Simulation summary

According to transition-state theory on HSE06-D3(BJ)//r2SCAN+rVV10, the etch step H2O2(g) → H2O (near the surface, with no covalent bond to it) + O (on its neighbour Si), with the surface's Si-Si parted (the first reaction of H2O2 near the C-Si dimer bond of (*Si)2(*SiH)CH; C in place of the reacting Si atom) on H-terminated Si(100)-(2×1), one H per dimer atom (lateral cell area of 1.18 nm²) (remark: r2SCAN+rVV10 missed its lab check on barriers; another bond may react more easily) has a log10 of the rate of passing over the activation barrier in s⁻¹ per available site, gas reactant at 1 Torr, 25 °C of -8.2, a log10 of the rate of passing over the activation barrier in s⁻¹ per available site, gas reactant at 1 Torr, 250 °C of -3.7, a log10 of the rate of passing over the activation barrier in s⁻¹ per available site, gas reactant at 1 Torr, 600 °C of -1.0, a common logarithm of the elementary-step rate constant in s⁻¹ at 25 °C, referenced to the adsorbed state of -3.3, a common logarithm of the elementary-step rate constant in s⁻¹ at 250 °C, referenced to the adsorbed state of 3.3 and a common logarithm of the elementary-step rate constant in s⁻¹ at 600 °C, referenced to the adsorbed state of 6.8.
At the HSE06 hybrid DFT level, S replacing O (SO) in indium gallium zinc oxide (space group P2/m, no. 10) (Ga and Zn ordered in rows, charge +3, spin 1/2, on the O site with 3 In and 1 Zn at a mean 2.12 Å, about C1 symmetry, nucleus: S with 1 O at 1.63 Å, 1 Zn at 2.37 Å and 1 In at 2.49 Å, part of the defect and with the most spin) (remark: this charge is never the stable one; the isotropic part lacks core polarization) shows a ³³S principal hyperfine coupling constant of smallest magnitude of 21.0 MHz, a sulfur-33 hyperfine interaction principal value of second-largest magnitude of 24.2 MHz and a ³³S principal hyperfine coupling constant of largest magnitude of 187 MHz.
At the PBE0-D3(BJ)//ωB97X-D3(BJ) level, the gas-phase electron-impact dissociative ionization CF3CH2CHF2 + e⁻ → H⁺ + CHF2CHCF3 + 2e⁻ (parent molecule: 1,1,1,3,3-pentafluoropropane) shows a thermodynamic threshold (T = 0 K) of 17.91 eV.
According to PBEsol at r2SCAN's lattice, a defect pair of Hf replacing Si and C replacing Si (HfSi–CSi) in beta-trisilicon tetranitride (charge -2, C1 symmetry, local vibrational mode: the 2nd highest of 2, mainly a stretch of N-C) has a harmonic frequency ω of 1238 cm-1.
According to transition-state theory on rev-vdW-DF2//r2SCAN+rVV10, the reaction Cl* + H* → HCl(g) (recombinative desorption) at neighbouring atoms of two dimers in one row (Si-Cl and Si-H) on pseudomorphic Si0.5Ge0.5(001)-2×1 on the Si lattice (−2.0% strain), with co-adsorbed H on sites surrounding the reaction site (2.36 nm² slab cell) (remark: r2SCAN+rVV10 missed its lab check on barriers; a lower path may exist; one random arrangement of the alloy; the products lie above the transition state; the saddle may be that of another motion) has a log10 of the rate constant in s⁻¹ at 400 °C of -7.0, a log10 of the rate constant in s⁻¹ at 600 °C of -2.2, a log10 of the rate constant in s⁻¹ at 800 °C of 0.7 and a log10 of the rate constant in s⁻¹ at 1000 °C of 2.8.
At the DFT (PBEsol) level, the band of the O-H stretch of OH bonded to two Hf (one mode per cell) at the reacting site after the step Hf-O-H* + HfCl4 → Hf-O-HfCl3* + HCl (earlier: HfCl4 binds at O-H and loses Cl as HCl, then H2O replaces the grafted group's Cl with OH, releasing HCl (three times)) on α-cristobalite SiO2(101) with a single-silanol density of 4.9 nm⁻² (lateral cell size 1.6 nm²) (remark: not checked against measurements; the product may have lower forms; rough, from few k-points) shows an IR intensity per cell summed over both in-plane directions of 120 km/mol.
According to ωB97M-V/SMD//B3LYP-D4, aqueous Si–N bond cleavage in SiH(OH)2-NHSiH3 (Si3N4 cluster model) by H2O with the assistance of H3PO4 (extra explicit waters: 3, etchant: 1 M, mechanism: associative) (remark: this method missed its lab check; ωB97M-V's Si-N barriers are far below those from measured etch rates) has an electronic part (gas phase) of the Gibbs activation barrier at 25 °C of -73.9 kJ mol⁻¹, a ΔΔG‡_solv (continuum model, 25 °C) of 42.0 kJ mol⁻¹, a zero-point energy contribution to the Gibbs free energy of activation at 25 °C of 18.7 kJ mol⁻¹, a thermal enthalpy contribution to ΔG‡ at 25 °C of -4.5 kJ mol⁻¹ and a -TΔS term in the Gibbs free energy barrier at 25 °C of 63.7 kJ mol⁻¹.
According to r2SCAN meta-GGA, antipolar o-Hf0.5Zr0.5O2 (Pbca) with 6.25% Yb cation substitution compensated by 1.56% vacancies on the O sublattice (fully relaxed, single Hf15Zr15Yb2O63 SQS) (remark: not checked against measurements) has an energy relative to the polar o-phase (Pca2_1) of -10.0 meV per formula unit.
At the B2GP-PLYP-D3(BJ)//ωB97X-D3(BJ) level, the gas-phase dissociative ionization e⁻ + AcOnBu → CH3CH2CH2CH2OCO + CH3⁺ + 2 e⁻ (parent molecule: butyl acetate) (remark: this method's mean absolute error is over its lab check's limit) shows a thermodynamic threshold (T = 0 K) of 13.68 eV.
According to r2SCAN+rVV10, a free-standing (001) film of 5 cation layers cut from α-PbO2-type (Pbcn) TiO2 (indexed on a 4.5 × 5.5 × 4.9 Å cell, bare) (remark: not checked against measurements) has a distance between cation planes 1 and 2, counting inward from the surface (average of top and bottom faces) of 2.374 angstrom and a distance between cation planes 2 and 3, counting inward from the surface (average of top and bottom faces) of 2.470 angstrom.
At the HSE06-D3(BJ)//r2SCAN+rVV10 level, the reaction H* + H* → H2(g) (recombinative desorption) at neighbouring atoms of two dimers in one row (Ge-H and Ge-H) on H-covered Ge(001)-2×1, with one As atom as the first atom's partner in its dimer (As with no H attached, in-plane cell area 2.56 nm2) (remark: not checked against measurements) shows an overall reaction energy, products separated of 1.56 eV, a ΔEr to the adsorbed product state, prior to desorption of 1.46 eV and a ΔE_des of the gaseous product of 0.10 eV.
At the RPBE//rev-vdW-DF2 level, the reaction cyclo[CH2CHCHCHCHCH]* → C6H6* + H* on Mo(111) shows an activation energy (Ea) relative to the adsorbed reactant state of 0.32 eV.
According to r2SCAN+rVV10, the reaction Al-O + H2O → Al-OH + H-O of one molecule with one Al-O bond in MgAl2O4 glass (single typical site, bond length 1.82 Å, target Al coordination: 5 O, leaving O coordination: 2 Al and 1 Mg, angles to the bond at O: 98°, 116°) (remark: a learned potential made the glass) has a calculated Eg (Γ point, unreacted cell without the molecule) of 4.19 eV.
According to detailed balance with unit sticking on optB88-vdW//rev-vdW-DF2, cyclo[CH2CH2CH2CH2CHCH]* on Si-terminated Mo5Si3(110) (remark: the same calculation in rev-vdW-DF2 missed its lab check on binding energies) has a log10(kd/s⁻¹) for desorption at 200 °C of 3.1, a log10(kd/s⁻¹) for desorption at 300 °C of 5.7 and a log10(kd/s⁻¹) for desorption at 400 °C of 7.5.
According to HSE06 hybrid DFT, interstitial Ru in monoclinic HfO2 (space group P21/c) (charge +1, spin 1/2, about Ci symmetry, nucleus: Hf with 7 O at 2.03 to 2.28 Å, 3.3 Å from the atom with the most spin, mean of 2 alike) (remark: hardly checked against measurements for such a metal; the isotropic part lacks core polarization) has a ¹⁷⁷Hf Fermi contact hyperfine interaction of -1.22 MHz and a dipolar ¹⁷⁷Hf hyperfine coupling constant T (A∥ = a_iso + 2T) of -0.07 MHz.
At the r2SCAN-D4//ωB97X-D3(BJ) level, the gas-phase dissociative ionization e⁻ + SiHMeCl2 → SiHCl2 + CH3⁺ + 2 e⁻ (remark: not checked against measurements) shows a thermodynamic threshold (T = 0 K) of 13.78 eV.